Calculated properties

According to r2SCANh, AlIn2GaN4 (I-4) (remark: doubtful: it includes the strain energy of another functional's geometry) has a mixing enthalpy with respect to I-42m In3GaN4 and I-42m Al3GaN4 of 6.472 meV/atom.